Relaxed structures from a DFT study of SiH3Cl adsorbed on Si-terminated PtSi(011) (axes b < a < c) precovered with 3.8 CH2CHCH2 per nm²

They can include metastable forms and reference structures, such as a clean host or a free molecule. Learned potentials proposed many of the starting structures, and made any amorphous part.

A slab (C18ClH33Pt48Si49), relaxed in rev-vdW-DF2 with the first 48 atoms held:
149
Lattice="13.2958 0 0 -5.9615 11.8844 0 0 0 27.5" pbc="T T F"
Si 6.135 1.099 6
Si 12.101 1.52 6
Si 1.321 4.07 6
Si 7.286 4.491 6
Si -3.494 7.041 6
Si 2.472 7.462 6
Si 4.988 10.012 6
Si -2.342 10.433 6
Pt 3.877 0.831 6.859
Pt 8.06 2.352 6.859
Pt -0.938 3.802 6.859
Pt 3.245 5.323 6.859
Pt 7.544 6.773 6.859
Pt -1.569 8.294 6.859
Pt 2.729 9.744 6.859
Pt 6.912 11.265 6.859
Pt 10.164 0.376 7.21
Pt 1.167 1.826 7.21
Pt 5.35 3.347 7.21
Pt 9.648 4.797 7.21
Pt 0.535 6.318 7.21
Pt 4.834 7.768 7.21
Pt -4.279 9.289 7.21
Pt 0.019 10.739 7.21
Si 7.906 0.108 8.069
Si 10.422 2.658 8.069
Si 3.091 3.079 8.069
Si 5.607 5.629 8.069
Si -1.723 6.051 8.069
Si 0.793 8.601 8.069
Si 6.758 9.022 8.069
Si -4.021 11.572 8.069
Si 4.608 0.151 9.099
Si 7.124 2.701 9.099
Si -0.206 3.122 9.099
Si 2.31 5.672 9.099
Si 8.275 6.093 9.099
Si -2.505 8.643 9.099
Si 3.461 9.065 9.099
Si 5.977 11.615 9.099
Pt 0.567 0.984 9.958
Pt 4.866 2.433 9.958
Pt 9.049 3.955 9.958
Pt 0.051 5.405 9.958
Pt 4.234 6.926 9.958
Pt 8.533 8.376 9.958
Pt -0.58 9.897 9.958
Pt 3.719 11.347 9.958
Pt -2.692 6.402 10.247
Pt 6.937 0.469 10.279
Pt 11.181 1.956 10.256
Pt 2.121 3.437 10.277
Pt 6.364 4.925 10.253
Pt 1.55 7.904 10.261
Pt 5.792 9.378 10.255
Pt -3.265 10.877 10.252
Si 2.849 1.295 11.081
Si 8.938 1.642 11.087
Si -1.941 4.251 11.088
Si 4.125 4.608 11.08
Si 6.533 7.225 11.088
Si -0.705 7.591 11.08
Si 1.704 10.211 11.085
Si 7.774 10.572 11.093
Si -0.431 1.177 12.315
Si 5.525 1.615 12.292
Si 8.029 4.142 12.299
Si 0.721 4.559 12.282
Si 3.221 7.099 12.289
Si 9.186 7.544 12.272
Si -1.563 10.084 12.289
Si 4.358 10.54 12.291
Pt 10.519 0.977 13.037
Pt 5.705 3.933 13.038
Pt 10.026 5.326 12.973
Pt 0.894 6.884 13.017
Pt 5.194 8.304 12.992
Pt -3.921 9.871 12.986
Pt 3.595 0.387 13.146
Pt 1.549 2.355 13.104
Pt 0.398 11.288 13.1
Pt 7.816 1.858 13.176
Pt -1.216 3.371 13.209
Pt 3.009 4.809 13.17
Pt 7.248 6.34 13.2
Pt -1.831 7.788 13.196
Pt 2.432 9.301 13.158
Pt 6.635 10.759 13.213
Si 1.335 0.1 14.101
Si 3.827 2.682 14.13
Si 9.784 3.122 14.11
Si -0.979 5.667 14.092
Si 4.959 6.083 14.106
Si 7.504 8.636 14.073
Si 0.174 9.024 14.094
Si 2.676 11.619 14.117
C -1.668 7.692 15.51
C 6.864 10.63 15.536
H -2.714 7.862 15.792
C -0.723 8.851 15.784
H 5.824 10.807 15.824
C -5.48 11.777 15.801
H 7.378 4.068 15.891
C -1.147 6.31 15.875
C 7.365 9.234 15.875
H -1.285 9.789 15.931
H 5.054 0.393 15.957
H -0.066 0.829 15.995
C 4.273 2.444 15.987
C 9.444 3.331 15.988
C 4.634 6.208 15.994
H 2.44 6.4 15.957
H 3.454 10.302 16.034
C 3.064 11.335 15.98
H 5.274 2.901 16.093
H 9.833 0.138 16.281
H 9.164 2.319 16.327
C 8.363 4.3 16.316
H 4.661 5.158 16.337
H -1.884 5.716 16.434
H -0.199 6.328 16.43
C 3.347 6.852 16.382
H 6.608 8.646 16.417
H 8.31 9.223 16.439
C 4.311 1.029 16.451
H 10.4 3.601 16.47
H 5.493 6.727 16.452
H 3.554 3.04 16.574
H 1.001 10.859 16.581
H -4.772 11.594 16.626
H -0.058 8.685 16.65
C 1.854 11.499 16.834
Cl 0.746 3.545 16.91
C 8.505 5.416 17.041
H 7.661 6.082 17.227
C 3.234 7.929 17.168
C 3.534 0.51 17.41
H 2.262 8.363 17.411
H 9.463 5.7 17.484
H 4.112 8.415 17.604
H -2.339 11.347 17.708
C 7.682 0.485 17.841
H 2.787 1.113 17.932
H 8.499 1.145 18.143
H 6.747 0.566 18.398
Si 1.363 4.366 18.713
H 2.85 4.393 18.722
H 0.805 5.74 18.814
H 0.848 3.508 19.813

A slab (C18ClH33Pt48Si49), relaxed in rev-vdW-DF2 with the first 48 atoms held:
149
Lattice="13.2958 0 0 -5.9615 11.8844 0 0 0 27.5" pbc="T T F"
Si 6.135 1.099 6
Si 12.101 1.52 6
Si 1.321 4.07 6
Si 7.286 4.491 6
Si -3.494 7.041 6
Si 2.472 7.462 6
Si 4.988 10.012 6
Si -2.342 10.433 6
Pt 3.877 0.831 6.859
Pt 8.06 2.352 6.859
Pt -0.938 3.802 6.859
Pt 3.245 5.323 6.859
Pt 7.544 6.773 6.859
Pt -1.569 8.294 6.859
Pt 2.729 9.744 6.859
Pt 6.912 11.265 6.859
Pt 10.164 0.376 7.21
Pt 1.167 1.826 7.21
Pt 5.35 3.347 7.21
Pt 9.648 4.797 7.21
Pt 0.535 6.318 7.21
Pt 4.834 7.768 7.21
Pt -4.279 9.289 7.21
Pt 0.019 10.739 7.21
Si 7.906 0.108 8.069
Si 10.422 2.658 8.069
Si 3.091 3.079 8.069
Si 5.607 5.629 8.069
Si -1.723 6.051 8.069
Si 0.793 8.601 8.069
Si 6.758 9.022 8.069
Si -4.021 11.572 8.069
Si 4.608 0.151 9.099
Si 7.124 2.701 9.099
Si -0.206 3.122 9.099
Si 2.31 5.672 9.099
Si 8.275 6.093 9.099
Si -2.505 8.643 9.099
Si 3.461 9.065 9.099
Si 5.977 11.615 9.099
Pt 0.567 0.984 9.958
Pt 4.866 2.433 9.958
Pt 9.049 3.955 9.958
Pt 0.051 5.405 9.958
Pt 4.234 6.926 9.958
Pt 8.533 8.376 9.958
Pt -0.58 9.897 9.958
Pt 3.719 11.347 9.958
Pt -2.692 6.403 10.247
Pt 6.937 0.469 10.279
Pt 11.181 1.955 10.256
Pt 2.121 3.437 10.277
Pt 6.364 4.925 10.253
Pt 1.55 7.904 10.261
Pt 5.792 9.378 10.255
Pt -3.265 10.877 10.252
Si 2.849 1.295 11.081
Si 8.938 1.642 11.087
Si -1.942 4.251 11.088
Si 4.125 4.608 11.08
Si 6.533 7.225 11.088
Si -0.705 7.591 11.08
Si 1.704 10.211 11.085
Si 7.774 10.572 11.092
Si -0.431 1.177 12.314
Si 5.525 1.615 12.292
Si 8.029 4.142 12.3
Si 0.72 4.56 12.282
Si 3.221 7.099 12.289
Si 9.185 7.544 12.272
Si -1.564 10.084 12.288
Si 4.357 10.54 12.291
Pt 10.519 0.977 13.036
Pt 5.705 3.933 13.038
Pt 10.026 5.327 12.973
Pt 0.893 6.884 13.017
Pt 5.193 8.305 12.992
Pt -3.922 9.872 12.987
Pt 3.595 0.387 13.146
Pt 1.549 2.355 13.103
Pt 0.398 11.289 13.1
Pt 7.816 1.858 13.177
Pt -1.216 3.372 13.209
Pt 3.009 4.809 13.169
Pt 7.248 6.34 13.2
Pt -1.832 7.788 13.196
Pt 2.431 9.301 13.158
Pt 6.635 10.76 13.213
Si 1.335 0.101 14.1
Si 3.826 2.683 14.13
Si 9.784 3.122 14.11
Si -0.979 5.667 14.092
Si 4.959 6.084 14.106
Si 7.503 8.636 14.074
Si 0.173 9.024 14.094
Si 2.676 11.619 14.117
C -1.67 7.694 15.509
C 6.862 10.631 15.535
H -2.716 7.863 15.79
C -0.726 8.852 15.784
H 5.822 10.809 15.822
C -5.483 11.779 15.8
H 7.369 4.022 15.911
C -1.149 6.311 15.874
C 7.363 9.236 15.875
H -1.287 9.79 15.93
H 5.048 0.39 15.958
H -0.069 0.831 15.991
C 4.274 2.444 15.986
C 9.452 3.33 15.989
C 4.63 6.211 15.993
H 2.436 6.399 15.953
H 3.454 10.305 16.035
C 3.062 11.336 15.98
H 5.277 2.897 16.089
H 9.828 0.142 16.283
H 9.195 2.314 16.333
C 8.354 4.279 16.322
H 4.659 5.161 16.337
H -1.887 5.717 16.433
H -0.201 6.33 16.431
C 3.342 6.853 16.378
H 6.607 8.648 16.417
H 8.309 9.226 16.439
C 4.307 1.029 16.452
H 10.406 3.621 16.462
H 5.488 6.731 16.451
H 3.559 3.043 16.573
H 1 10.852 16.578
H -4.775 11.598 16.626
H -0.061 8.686 16.65
C 1.849 11.497 16.831
Cl 0.744 3.547 16.917
C 8.481 5.404 17.034
H 7.626 6.055 17.224
C 3.227 7.931 17.162
C 3.529 0.514 17.411
H 2.254 8.364 17.404
H 9.439 5.713 17.461
H 4.103 8.42 17.598
H -2.348 11.351 17.711
C 7.669 0.487 17.834
H 2.784 1.121 17.932
H 8.482 1.152 18.136
H 6.733 0.564 18.389
Si 1.382 4.383 18.706
H 2.869 4.422 18.69
H 0.813 5.752 18.809
H 0.893 3.525 19.818

A slab (C18ClH33Pt48Si49), relaxed in rev-vdW-DF2 with the first 48 atoms held:
149
Lattice="13.2958 0 0 -5.9615 11.8844 0 0 0 27.5" pbc="T T F"
Si 6.135 1.099 6
Si 12.101 1.52 6
Si 1.321 4.07 6
Si 7.286 4.491 6
Si -3.494 7.041 6
Si 2.472 7.462 6
Si 4.988 10.012 6
Si -2.342 10.433 6
Pt 3.877 0.831 6.859
Pt 8.06 2.352 6.859
Pt -0.938 3.802 6.859
Pt 3.245 5.323 6.859
Pt 7.544 6.773 6.859
Pt -1.569 8.294 6.859
Pt 2.729 9.744 6.859
Pt 6.912 11.265 6.859
Pt 10.164 0.376 7.21
Pt 1.167 1.826 7.21
Pt 5.35 3.347 7.21
Pt 9.648 4.797 7.21
Pt 0.535 6.318 7.21
Pt 4.834 7.768 7.21
Pt -4.279 9.289 7.21
Pt 0.019 10.739 7.21
Si 7.906 0.108 8.069
Si 10.422 2.658 8.069
Si 3.091 3.079 8.069
Si 5.607 5.629 8.069
Si -1.723 6.051 8.069
Si 0.793 8.601 8.069
Si 6.758 9.022 8.069
Si -4.021 11.572 8.069
Si 4.608 0.151 9.099
Si 7.124 2.701 9.099
Si -0.206 3.122 9.099
Si 2.31 5.672 9.099
Si 8.275 6.093 9.099
Si -2.505 8.643 9.099
Si 3.461 9.065 9.099
Si 5.977 11.615 9.099
Pt 0.567 0.984 9.958
Pt 4.866 2.433 9.958
Pt 9.049 3.955 9.958
Pt 0.051 5.405 9.958
Pt 4.234 6.926 9.958
Pt 8.533 8.376 9.958
Pt -0.58 9.897 9.958
Pt 3.719 11.347 9.958
Pt -2.692 6.402 10.247
Pt 6.937 0.469 10.278
Pt 11.181 1.955 10.255
Pt 2.121 3.437 10.279
Pt 6.364 4.925 10.255
Pt 1.55 7.904 10.259
Pt 5.792 9.379 10.254
Pt -3.265 10.877 10.251
Si 2.85 1.295 11.081
Si 8.939 1.642 11.085
Si -1.942 4.25 11.088
Si 4.125 4.607 11.083
Si 6.533 7.226 11.088
Si -0.706 7.593 11.079
Si 1.704 10.211 11.084
Si 7.774 10.573 11.093
Si -0.429 1.178 12.316
Si 5.524 1.616 12.293
Si 8.027 4.142 12.298
Si 0.721 4.558 12.279
Si 3.226 7.099 12.289
Si 9.188 7.543 12.272
Si -1.561 10.084 12.29
Si 4.362 10.542 12.291
Pt 10.52 0.979 13.036
Pt 5.703 3.933 13.044
Pt 10.025 5.327 12.974
Pt 0.897 6.884 13.011
Pt 5.197 8.306 12.993
Pt -3.918 9.871 12.983
Pt 3.597 0.389 13.146
Pt 1.549 2.358 13.109
Pt 0.401 11.287 13.1
Pt 7.815 1.857 13.172
Pt -1.218 3.372 13.212
Pt 3.008 4.812 13.174
Pt 7.249 6.34 13.198
Pt -1.828 7.788 13.199
Pt 2.436 9.301 13.155
Pt 6.639 10.761 13.215
Si 1.339 0.099 14.097
Si 3.822 2.687 14.136
Si 9.778 3.123 14.112
Si -0.976 5.667 14.081
Si 4.96 6.087 14.11
Si 7.507 8.637 14.074
Si 0.181 9.022 14.091
Si 2.68 11.619 14.116
C -1.65 7.683 15.512
C 6.879 10.631 15.542
H -2.692 7.856 15.804
C -0.698 8.835 15.787
H 5.841 10.813 15.832
C -5.459 11.774 15.802
H 5.175 0.462 15.911
H 7.375 4.156 15.852
C -1.14 6.292 15.87
C 7.376 9.233 15.877
H -1.257 9.772 15.949
H -0.046 0.824 16.002
C 4.237 2.446 15.999
C 9.405 3.325 15.985
C 4.643 6.221 15.997
H 2.455 6.476 15.972
H 3.485 10.304 16.019
C 3.089 11.335 15.973
H 5.189 2.987 16.149
H 9.86 0.14 16.266
H 9.075 2.323 16.308
C 8.358 4.336 16.305
H 4.639 5.172 16.344
C 4.389 1.025 16.426
H -1.898 5.709 16.413
H -0.199 6.307 16.442
C 3.376 6.902 16.39
H 6.617 8.648 16.42
H 8.322 9.218 16.439
H -0.466 3.195 16.534
H 10.358 3.552 16.493
H 5.518 6.715 16.451
H 3.455 2.96 16.585
H -0.024 8.661 16.644
H 1.031 10.861 16.598
H -4.747 11.589 16.623
C 1.893 11.491 16.848
C 8.532 5.426 17.06
H 7.715 6.126 17.244
C 3.297 7.978 17.181
C 3.662 0.427 17.378
H 2.339 8.435 17.435
H 9.49 5.655 17.536
H 1.505 4.171 17.605
H 4.189 8.438 17.617
H -2.129 11.267 17.65
Si 0.15 3.595 17.831
C 7.747 0.456 17.875
H 2.884 0.96 17.929
H 8.577 1.1 18.177
H 6.824 0.533 18.452
H -0.715 4.559 18.561
Cl 0.335 1.906 19.018

A slab (C18ClH33Pt48Si49), relaxed in rev-vdW-DF2 with the first 48 atoms held:
149
Lattice="13.2958 0 0 -5.9615 11.8844 0 0 0 27.5" pbc="T T F"
Si 6.135 1.099 6
Si 12.101 1.52 6
Si 1.321 4.07 6
Si 7.286 4.491 6
Si -3.494 7.041 6
Si 2.472 7.462 6
Si 4.988 10.012 6
Si -2.342 10.433 6
Pt 3.877 0.831 6.859
Pt 8.06 2.352 6.859
Pt -0.938 3.802 6.859
Pt 3.245 5.323 6.859
Pt 7.544 6.773 6.859
Pt -1.569 8.294 6.859
Pt 2.729 9.744 6.859
Pt 6.912 11.265 6.859
Pt 10.164 0.376 7.21
Pt 1.167 1.826 7.21
Pt 5.35 3.347 7.21
Pt 9.648 4.797 7.21
Pt 0.535 6.318 7.21
Pt 4.834 7.768 7.21
Pt -4.279 9.289 7.21
Pt 0.019 10.739 7.21
Si 7.906 0.108 8.069
Si 10.422 2.658 8.069
Si 3.091 3.079 8.069
Si 5.607 5.629 8.069
Si -1.723 6.051 8.069
Si 0.793 8.601 8.069
Si 6.758 9.022 8.069
Si -4.021 11.572 8.069
Si 4.608 0.151 9.099
Si 7.124 2.701 9.099
Si -0.206 3.122 9.099
Si 2.31 5.672 9.099
Si 8.275 6.093 9.099
Si -2.505 8.643 9.099
Si 3.461 9.065 9.099
Si 5.977 11.615 9.099
Pt 0.567 0.984 9.958
Pt 4.866 2.433 9.958
Pt 9.049 3.955 9.958
Pt 0.051 5.405 9.958
Pt 4.234 6.926 9.958
Pt 8.533 8.376 9.958
Pt -0.58 9.897 9.958
Pt 3.719 11.347 9.958
Pt -2.692 6.402 10.247
Pt 6.937 0.469 10.278
Pt 11.181 1.955 10.255
Pt 2.121 3.437 10.279
Pt 6.364 4.925 10.255
Pt 1.55 7.904 10.26
Pt 5.792 9.379 10.254
Pt -3.265 10.877 10.251
Si 2.849 1.295 11.081
Si 8.938 1.642 11.085
Si -1.942 4.25 11.087
Si 4.124 4.607 11.083
Si 6.533 7.226 11.088
Si -0.706 7.593 11.079
Si 1.704 10.211 11.084
Si 7.774 10.572 11.092
Si -0.43 1.177 12.315
Si 5.523 1.616 12.293
Si 8.026 4.142 12.298
Si 0.72 4.558 12.279
Si 3.224 7.099 12.289
Si 9.187 7.543 12.272
Si -1.562 10.084 12.29
Si 4.359 10.542 12.291
Pt 10.519 0.978 13.036
Pt 5.702 3.932 13.043
Pt 10.024 5.326 12.974
Pt 0.895 6.884 13.011
Pt 5.196 8.305 12.992
Pt -3.92 9.871 12.983
Pt 3.595 0.388 13.146
Pt 1.547 2.358 13.108
Pt 0.4 11.287 13.1
Pt 7.814 1.857 13.172
Pt -1.219 3.372 13.211
Pt 3.007 4.811 13.174
Pt 7.248 6.34 13.199
Pt -1.829 7.788 13.199
Pt 2.435 9.301 13.156
Pt 6.636 10.759 13.212
Si 1.337 0.099 14.096
Si 3.821 2.686 14.136
Si 9.777 3.122 14.11
Si -0.977 5.667 14.081
Si 4.959 6.086 14.11
Si 7.505 8.636 14.074
Si 0.179 9.023 14.092
Si 2.678 11.62 14.117
C -1.652 7.684 15.512
C 6.872 10.63 15.537
H -2.694 7.858 15.804
C -0.7 8.836 15.788
H 5.833 10.809 15.827
C -5.47 11.776 15.797
H 5.112 0.432 15.925
H 7.365 4.108 15.868
C -1.143 6.293 15.87
C 7.373 9.234 15.876
H -0.062 0.826 15.988
C 4.238 2.446 15.999
C 9.414 3.323 15.985
C 4.642 6.22 15.997
H 2.453 6.455 15.978
H -1.259 9.773 15.952
H 3.462 10.304 16.029
C 3.073 11.337 15.977
H 5.208 2.956 16.138
H 9.845 0.138 16.275
H 9.109 2.315 16.314
C 8.349 4.313 16.309
H 4.649 5.171 16.344
C 4.345 1.024 16.437
H -1.901 5.71 16.413
H -0.202 6.307 16.444
H 5.514 6.721 16.448
C 3.371 6.891 16.391
H 6.617 8.648 16.421
H 8.32 9.223 16.436
H -0.458 3.209 16.515
H 10.366 3.573 16.483
H 3.477 2.991 16.584
H -0.026 8.661 16.645
H 1.008 10.873 16.584
H -4.764 11.598 16.624
C 1.869 11.502 16.84
C 8.508 5.412 17.054
H 7.678 6.095 17.243
C 3.286 7.97 17.177
C 3.602 0.457 17.395
H 2.325 8.42 17.432
H 9.466 5.665 17.516
H 4.176 8.439 17.607
H 1.506 4.08 17.685
H -2.222 11.294 17.674
Si 0.119 3.562 17.843
C 7.713 0.474 17.86
H 2.84 1.017 17.943
H 8.541 1.119 18.167
H 6.785 0.556 18.427
H -0.733 4.553 18.553
Cl 0.177 1.848 19.008

A slab (C18ClH33Pt48Si49), relaxed in rev-vdW-DF2 with the first 48 atoms held:
149
Lattice="13.2958 0 0 -5.9615 11.8844 0 0 0 27.5" pbc="T T F"
Si 6.135 1.099 6
Si 12.101 1.52 6
Si 1.321 4.07 6
Si 7.286 4.491 6
Si -3.494 7.041 6
Si 2.472 7.462 6
Si 4.988 10.012 6
Si -2.342 10.433 6
Pt 3.877 0.831 6.859
Pt 8.06 2.352 6.859
Pt -0.938 3.802 6.859
Pt 3.245 5.323 6.859
Pt 7.544 6.773 6.859
Pt -1.569 8.294 6.859
Pt 2.729 9.744 6.859
Pt 6.912 11.265 6.859
Pt 10.164 0.376 7.21
Pt 1.167 1.826 7.21
Pt 5.35 3.347 7.21
Pt 9.648 4.797 7.21
Pt 0.535 6.318 7.21
Pt 4.834 7.768 7.21
Pt -4.279 9.289 7.21
Pt 0.019 10.739 7.21
Si 7.906 0.108 8.069
Si 10.422 2.658 8.069
Si 3.091 3.079 8.069
Si 5.607 5.629 8.069
Si -1.723 6.051 8.069
Si 0.793 8.601 8.069
Si 6.758 9.022 8.069
Si -4.021 11.572 8.069
Si 4.608 0.151 9.099
Si 7.124 2.701 9.099
Si -0.206 3.122 9.099
Si 2.31 5.672 9.099
Si 8.275 6.093 9.099
Si -2.505 8.643 9.099
Si 3.461 9.065 9.099
Si 5.977 11.615 9.099
Pt 0.567 0.984 9.958
Pt 4.866 2.433 9.958
Pt 9.049 3.955 9.958
Pt 0.051 5.405 9.958
Pt 4.234 6.926 9.958
Pt 8.533 8.376 9.958
Pt -0.58 9.897 9.958
Pt 3.719 11.347 9.958
Pt -2.692 6.403 10.247
Pt 6.938 0.468 10.278
Pt 11.181 1.955 10.253
Pt 2.12 3.437 10.275
Pt 6.364 4.925 10.253
Pt 1.55 7.905 10.263
Pt 5.791 9.377 10.255
Pt -3.265 10.877 10.251
Si 2.85 1.295 11.078
Si 8.939 1.641 11.088
Si -1.942 4.25 11.087
Si 4.123 4.609 11.077
Si 6.532 7.225 11.091
Si -0.704 7.592 11.081
Si 1.706 10.21 11.09
Si 7.773 10.572 11.091
Si -0.434 1.177 12.314
Si 5.524 1.613 12.292
Si 8.025 4.139 12.299
Si 0.715 4.563 12.28
Si 3.22 7.102 12.291
Si 9.185 7.542 12.271
Si -1.562 10.081 12.289
Si 4.357 10.54 12.295
Pt 10.517 0.977 13.032
Pt 5.701 3.929 13.036
Pt 10.023 5.324 12.968
Pt 0.891 6.888 13.017
Pt 5.192 8.303 12.998
Pt -3.919 9.869 12.981
Pt 3.594 0.388 13.145
Pt 1.544 2.36 13.099
Pt 0.396 11.287 13.097
Pt 7.814 1.854 13.179
Pt -1.22 3.373 13.212
Pt 3.004 4.811 13.164
Pt 7.247 6.339 13.201
Pt -1.832 7.786 13.195
Pt 2.434 9.303 13.17
Pt 6.636 10.758 13.213
Si 1.339 0.1 14.088
Si 3.814 2.687 14.128
Si 9.775 3.121 14.109
Si -0.982 5.669 14.087
Si 4.956 6.079 14.104
Si 7.506 8.637 14.075
Si 0.179 9.029 14.107
Si 2.669 11.611 14.123
C -1.668 7.684 15.509
C 6.872 10.638 15.533
H -2.716 7.842 15.789
C -0.738 8.852 15.782
H 5.836 10.811 15.835
C -5.476 11.792 15.785
H -0.078 0.84 15.946
H 7.328 3.974 15.919
C -1.14 6.303 15.875
C 7.388 9.247 15.875
H -1.305 9.789 15.914
H 5.068 0.447 15.969
C 4.207 2.473 15.999
C 9.443 3.382 15.984
C 4.676 6.186 15.999
C 3.048 11.434 15.998
H 5.176 2.985 16.14
H 2.531 5.694 16.108
H 9.871 0.219 16.178
H 3.373 10.401 16.201
C 8.309 4.297 16.289
H 9.263 2.377 16.401
H 10.384 3.755 16.422
H 5.034 5.208 16.369
H -1.878 5.715 16.439
H -0.189 6.325 16.429
C 3.275 6.43 16.442
H 5.355 6.958 16.396
H 6.649 8.663 16.444
H 8.346 9.249 16.418
C 4.305 1.059 16.464
H -0.275 3.259 16.463
H 3.443 3.033 16.566
H -0.074 8.709 16.649
H -4.78 11.633 16.625
H 7.448 0.946 16.694
C 1.883 11.818 16.847
C 8.407 5.47 16.926
H 7.53 6.095 17.103
C 2.877 7.473 17.177
H 9.362 5.844 17.302
C 3.553 0.513 17.426
H 1.833 7.598 17.468
H 3.584 8.233 17.522
C 1.29 11.028 17.748
H -2.281 11.354 17.724
Si -0.289 3.101 17.946
H 1.652 10.017 17.941
H 2.792 1.09 17.957
H 0.433 11.374 18.327
Cl 11.717 1.549 18.427
H 1.067 2.756 18.45
H -0.79 4.335 18.608
